Calculated properties

When an adatom of Sb on free-standing monolayer phosphorene is calculated with HSE06 (remark: not checked against measurements), the E_f(q = 0), referenced to bulk Sb is 1.94 eV. When CH on Se's site in free-standing monolayer 1T-PtSe2 is calculated with r2SCAN+rVV10 (remark: not checked against measurements), the formation energy when neutral (from graphite, H2 gas and solid Se) is 3.10 eV. We ran r2SCAN+rVV10 on free-standing 2H-MoS2 monolayer with Si at the Mo site (remark: a lower bound, as the guest's own compounds aren't counted; not checked against measurements) and found that its neutral defect formation energy (Mo-rich, Si from diamond-structure Si) is 4.18 eV and its neutral defect formation energy (S-rich, Si from diamond-structure Si) is 1.41 eV. We ran r2SCAN+rVV10 on intralayer interstitial Mo in free-standing monolayer MoTe2 (2H phase) (remark: not checked against measurements) and found that its uncharged-defect formation energy (μ_Mo from bulk bcc Mo) is 2.13 eV, its formation energy of the neutral defect under Mo-rich conditions is 2.13 eV and its formation energy of the neutral defect under Te-rich conditions is 2.79 eV. When In on Sn's site beside a vacancy of S in free-standing monolayer 1T-SnS2 is calculated with HSE06 (remark: a lower bound, as the guest's own compounds aren't counted; not checked against measurements), the formation energy of the neutral defect (Sn-rich, In from solid In) is 0.65 eV and the formation energy of the neutral defect (S-rich, In from solid In) is -0.03 eV. We ran r2SCAN+rVV10 on Mn_Mo with an adjacent Se vacancy in freestanding single-layer 2H-MoSe2 (remark: a lower bound, as the guest's own compounds aren't counted; not checked against measurements) and found that its uncharged-defect formation energy (Mo-rich, μ_Mn from bulk α-Mn) is 2.53 eV and its uncharged-defect formation energy (Se-rich, μ_Mn from bulk α-Mn) is 1.51 eV. When free-standing 2H-WS2 monolayer with Co at the W site is calculated with r2SCAN+rVV10 (remark: not checked against measurements), the neutral-state formation energy with hcp cobalt and body-centred cubic tungsten as the reference phases is 3.90 eV. When Sn on Hf's site in free-standing monolayer 1T-HfS2 is calculated with r2SCAN+rVV10 (remark: a lower bound, as the guest's own compounds aren't counted; not checked against measurements), the uncharged-defect formation energy (Hf-rich, μ_Sn from bulk α-Sn) is 4.33 eV and the uncharged-defect formation energy (S-rich, μ_Sn from bulk α-Sn) is -0.88 eV. When free-standing 2H-WSe2 monolayer with Al at the Se site is calculated with r2SCAN+rVV10 (remark: not checked against measurements), the formation energy when neutral (from fcc Al and solid Se) is 3.81 eV. When free-standing 2H-WTe2 monolayer with Re at the W site is calculated with r2SCAN+rVV10 (remark: not checked against measurements), the neutral-state formation energy with hcp rhenium and body-centred cubic tungsten as the reference phases is 0.89 eV. When Ge_N in free-standing monolayer h-BN is calculated with r2SCAN+rVV10 (remark: depends on the cell's size; a lower bound, as the guest's own compounds aren't counted; not checked against measurements), the neutral defect formation energy (B-rich, Ge from diamond-structure Ge) is 5.26 eV and the neutral defect formation energy (N-rich, Ge from diamond-structure Ge) is 7.94 eV. We ran HSE06 on S site substituted by O2 in free-standing 2D 1T-ZrS2 (remark: the same atoms are lower as another defect; a lower bound, as the guest's own compounds aren't counted; not checked against measurements) and found that its E_f (q = 0, Zr-rich, μ_O from O2 gas) is -6.04 eV and its E_f (q = 0, S-rich, μ_O from O2 gas) is -3.39 eV. When P_Se in free-standing monolayer InSe is calculated with rev-vdW-DF2 (remark: a lower bound, as the guest's own compounds aren't counted; not checked against measurements), the neutral-defect formation energy (indium-rich, P from black phosphorus) is 0.96 eV and the neutral-defect formation energy (selenium-rich, P from black phosphorus) is 1.85 eV.